Computed values

formula  space group  case  theory  electronic DOS in a window of about ±0.2 eV centered on the Fermi energy [states/eV per atom]  total energy per atom referenced to zero strain [meV per atom]  axial stress under uniaxial loading (tensile positive) [GPa]
TaNb3Bi4  Pmm2  -2% uniaxial strain parallel to [001]  PBE  0.293  2.482  -1.738